compound; space group; case; theory; remark; result
D019 SnTi3; -; point defect Pb_{Sn}, 1/6 substitution; MACE-MPA-0 (machine-learned potential); -; substitution energy 0.9 eV
palmierite-type Nb2Ba3O8; -; point defect Ge_{O} (2-fold site), 1/32 substitution; TASK; -; "total magnetic moment per cell 1.997 μ_B; max. atomic spin moment ms 0.694 μ_B"
intermetallic RuRh3; P63/mmc; (0001) face, 6.5 Å thick film; GAM; -; workfunction 5.0 eV
cesium mercury fluoride (Cs2HgF6); Fm-3m; (110) face, 12.8 Å thick film; r2SCAN; -; surface energy per unit area 0.1 J m-2
intermetallic TaMo; C2/m; -; LDA; -; density of states within about 0.2 eV of the Fermi energy 0.647 states/eV per atom
lanthanum cobalt germanide (La5Co2Ge); Fmmm; neutral point defect v_{La} (14-fold site), 32-atom simulation cell, with respect to the elemental phases; BEEF-vdW; doubtful: it includes the strain energy of another functional's geometry; formation enthalpy 1.3 eV
zirconium oxide (Zr3O); P6322; point defect Nb_{Zr}, 1/18 substitution; HSE06; -; density of states within about 0.4 eV of the Fermi energy 0.471 states/eV per atom
K2NiF4-type barium orthostannate; -; point defect Co_{Sn}, 1/5 substitution; HSE06; -; "theoretical highest occupied to lowest unoccupied eigenvalue gap 1.854 eV; total magnetic moment per cell 1 μ_B; max. atomic spin moment ms 1.319 μ_B"
Pb5SSe2Te2; C2/m; neutral point defect Cu_{i}, 30-site supercell; r2SCAN; -; largest displacement of a host atom 0.245 angstrom
intermetallic Ti2Al; P63/mmc; (10-10) face, 15.6 Å thick film; HSE06; -; theoretical energy band gap 0.0 eV
intermetallic MgMo2Ni2Rh; I4mm; -; MACE-MPA-0 (machine-learned potential); -; "VRH shear modulus G 73.54 GPa; Young's modulus E in the Hill approximation 189.5 GPa; highest zone-center phonon frequency of the computed cell 357.3 cm-1; mixing energy relative to MgMo2Rh3 and MgMo2Ni3 in the P4/mmm structure 4.291 meV atom⁻¹; ν_VRH 0.288; speed of sound (longitudinal, polycrystalline) 5.333 km/s"
magnesium aluminate; Cmcm; point defect Sn_{Mg}, 1/6 substitution; r2SCAN; -; substitution energy 7.0 eV
zirconium niobium carbide (ZrNb2C2); Immm; (100) face, 9.7 Å thick film; PBEsol; -; workfunction 3.5 eV
intermetallic PtAu3; Pmmm; (110) face, 4.6 Å thick film; HSE06; -; density of states within about 0.2 eV of the Fermi energy 0.322 states/eV per atom
K3NaFe2O8; P-3m1; Os substituting for Fe, 1 in 4; r2SCAN; -; "total magnetic moment per cell 7.999 μ_B; max. atomic spin moment ms 1.390 μ_B"
lead cadmium selenide (PbCdSe2); C2/m; point defect In_{Pb} (site 1 of 2), 1/12 substitution; r²SCAN+rVV10; doubtful: it includes the strain energy of another functional's geometry; substitution energy 0.5 eV
intermetallic Pt12GaSn3; P4/mmm; -; rev-vdW-DF2; -; density of states within about 0.4 eV of the Fermi energy 0.396 states/eV per atom
iron tetraphosphide; -; (110)-oriented film, around 9 Å in thickness; PBEsol; -; "lattice constant a 5.470 angstrom; cell length b 5.632 angstrom; mean NN distance 2.161 angstrom; thickness between the outermost atoms 7.958 angstrom"
hafnium indium nitride (Hf6InN); R-3; neutral point defect In_{Hf}, 32-atom simulation cell, with respect to the elemental phases; OFR2; doubtful: it includes the strain energy of another functional's geometry; formation enthalpy 0.7 eV
intermetallic In5Sn3; P4/mmm; point defect Ag_{In} (site 1 of 3), 1/20 substitution; GAM; doubtful: it includes the strain energy of another functional's geometry; substitution energy 0.3 eV
intermetallic Mn2Fe3Al4; P-3m1; (10-10) face, 10.6 Å thick film; PBEsol; -; workfunction 4.2 eV
intermetallic ScFe6Ga6; C2/m; point defect Al_{Ga} (site 2 of 3), 1/12 substitution; r²SCAN+rVV10; doubtful: it includes the strain energy of another functional's geometry; substitution energy -0.2 eV
NbWB; Cmcm; (100) surface, 9.7 Å film; BEEF-vdW; -; workfunction 4.4 eV
zirconium trialuminide; C2/m; neutral point defect H_{i}, in the aluminum-rich limit, using a cell of 32 atoms; PET-MAD-S 1.6 (machine-learned potential); -; formation enthalpy 0.3 eV
intermetallic Nb2MoNi; P4/mmm; -; r2SCAN; -; "density of states within about 0.2 eV of the Fermi energy 0.927 states/eV per atom; ⟨vF⟩ 3.288 10⁵ m/s"
Mg16PSe15; Imm2; -; revPBE0; -; "theoretical highest occupied to lowest unoccupied eigenvalue gap 2.336 eV; max. atomic spin moment ms 0.498 μ_B"
CdHgZn2Te4; Amm2; neutral Cu interstitial, 32-atom cell, from the pure elements; AM05; doubtful: it includes the strain energy of another functional's geometry; formation enthalpy 2.1 eV
ordered Rb0.5K0.5N2; C2/m; (010) face, 8.9 Å thick film; SOGGA; -; density of states within about 0.2 eV of the Fermi energy 0.740 states/eV per atom
grossite (calcium dialuminate); -; point defect Ge_{O} (site 1 of 4), 1/28 substitution; rMS-RPBEl; -; "theoretical maximum gap around the Fermi energy 1.859 eV; theoretical highest occupied to lowest unoccupied eigenvalue gap 1.859 eV"
tin platinum oxide (SnPtO4); -; atomically thin sheet; HSEsol; -; "theoretical maximum gap around the Fermi energy 3.732 eV; theoretical highest occupied to lowest unoccupied eigenvalue gap 3.732 eV"
intermetallic LaPdGaAl; R3m; -; PBEsol; -; "elastic modulus C13 50.52 GPa; elastic modulus C33 110.3 GPa; elastic modulus C44 44.05 GPa; ν_VRH 0.294; speed of sound (longitudinal, polycrystalline) 4.561 km/s; shear sound speed (polycrystalline) 2.463 km/s"
HfTaC2; R-3m; Ti substituting for Ta, 1 in 7; r2SCAN; -; density of states within about 0.4 eV of the Fermi energy 0.253 states/eV per atom